Q: What does r²SCAN give for AgSn5 in Cmmm?
A: The width of hyperbolic range is 0.00 eV and the mean interband ε2 from 800 to 2500 nm is 66.

Q: What does r²SCAN give for HfZrNi2Cu2Al2 in P-4m2?
A: The permittivity at 633 nm (ε1) is 2.1 and the permittivity at 633 nm (ε2) is 13.